DFT results

Measurements on unstrained ZrSiO4 (amorphous) find a band gap of 6.0 eV. We ran LDA on zirconium silicate [F-43m] (biaxial ε∥ = -0.5%, (110) plane) and found that its calculated band gap is 4.9 eV.
We ran PBE0@PBE on InGa3TeSe3 [P3m1] and found that its calculated band gap is 1.7 eV.
We ran HSE on a sheet of SbI3 and found that its calculated band gap is 2.8 eV.
We ran PBE0@PBE on a 2D slab of MoSSe (ε_biax = +1% in plane) and found that its calculated band gap is 2.7 eV.